Calculations on the reaction Rh(EtCp)(cod)* → Rh(cyclo[CCH2CH2CHCHCH2CH2CH])(EtCp)* + H* on Rh(211) precovered with 7.3 CO per nm² (1.78 nm² cell, cod: 1,5-cyclooctadiene) with harmonic transition-state theory on rev-vdW-DF2 (remark: this method missed its lab check on clean surfaces' barriers; may be too fast, as any rise to the separated fragments isn't counted) yield a log10 of the forward rate constant in s⁻¹ at 200 °C of 11.1, a log10 of the forward rate constant in s⁻¹ at 300 °C of 11.5, a log10 of the forward rate constant in s⁻¹ at 400 °C of 11.8 and a log10 γ (reaction probability per gas-phase collision with the surface, no blocking by the layer, 300 °C) of 0.0.

Calculations on the reaction Ru(C2H5)Cp(CO)2* → Ru(C2H5)Cp(CO)* + CO* on Ru(0001) precovered with 5.0 O per nm² (1.59 nm² cell) with harmonic transition-state theory on RPBE//rev-vdW-DF2 (remark: may be too fast, as any rise to the separated fragments isn't counted; the reactant is unbound in this method, so this means little) yield a log10 of the forward rate constant in s⁻¹ at 200 °C of 12.6, a log10 of the forward rate constant in s⁻¹ at 300 °C of 12.6 and a log10 of the forward rate constant in s⁻¹ at 400 °C of 12.7.